Calculated properties

compound  symmetry  case  theory  remark  result
nitrogen atom replacing sulfur in a free-standing 1T-HfS$_{2}$ monolayer  -  -  rev-vdW-DF2  depends on the cell's size; such values missed their lab check  (+1/0) CTL above the VBM -0.98 eV; donor ionization energy (+1/0) 2.20 eV; ε(+1/0) vs. vacuum -7.50 eV
N on O's site in amorphous In-Ga-Zn oxide (In:Ga:Zn = 1:4:1)  -  at an O site originally bonded to Ga at 1.91 Å, Zn at 1.92 Å, In at 2.44 Å  DFT-r2SCAN  a learned potential made the glass; not checked against measurements, and a related check on crystals missed; one site in one model  (+1/−1) CTL above the VBM 1.12 eV
monoclinic HfO2  P21/c  Sn on Hf's site next to a vacancy of O, in its lowest form at each charge  DFT-HSE06  its two charges lie on unlike sites or axes; not checked against measurements  (+2/0) CTL above the VBM 3.04 eV; pressure derivative of the (+2/0) level position above the valence-band maximum 0 meV/GPa; d(E$_{C}$ − E$_{T}$)/dp, +2/0 level 0 meV/GPa
Ga_i in a-C:H with 36 at.% H  -  lowest-energy site per supercell, averaged over supercells  DD-PBE0 on r2SCAN geometries  not checked against measurements; the glass is a bond-switching model; charge or spin leaves the guest in some cells  (+1/0) CTL above the VBM 1.35 eV
MgO  Fm-3m  C on O's site  DD-RSH-CAM  the host's gap may be too wide  (+4/+1) CTL above the VBM 3.25 eV; (+4/+1) CTL below the CBM 5.28 eV; (+1/0) CTL above the VBM 3.88 eV; donor ionization energy (+1/0) 4.65 eV; acceptor ionization energy (0/−1) 5.17 eV; (0/−1) CTL below the CBM 3.35 eV
cubic diamond (carbon)  -  Mg$_\text{C}$  DFT-HSE06  the host's gap may be too narrow  (+1/0) CTL above the VBM 1.36 eV; donor ionization energy (+1/0) 3.93 eV; acceptor ionization energy (0/−1) 2.07 eV; (0/−1) CTL below the CBM 3.23 eV; (−1/−2) CTL above the VBM 2.95 eV; (−1/−2) CTL below the CBM 2.35 eV
monoclinic gallium oxide  -  Pd$_\text{i}$  G0W0 from r2SCAN + r2SCAN relaxation energies  a lower state may be missing; less sure for a partly filled d or f shell; an unsure finite-size correction; the host's gap may be too narrow; not converged with the cell's size; not checked against measurements  (+4/+2) CTL above the VBM 1.21 eV
additional nickel atom in the amorphous Al$_{2}$O$_{3}$ matrix  -  lowest-energy site per supercell, averaged over supercells  DD-PBE0 on r2SCAN geometries  not checked against measurements; a learned potential made the glass; this method may prefer other sites; charge or spin leaves the guest in some cells  (+3/+2) CTL above the VBM 0.99 eV